First-principles data

| Crystal | Symmetry | Method | Remark | ΔH_mix from the Fm-3m end members Co and Ru [meV atom⁻¹] |
|---|---|---|---|---|
| CoRu3 | Pm-3m | PET-OMat-S (machine-learned potential) | - | 74.52 |
| Co3Ru | Pm-3m | AM05 | doubtful: it includes the strain energy of another functional's geometry | 85.27 |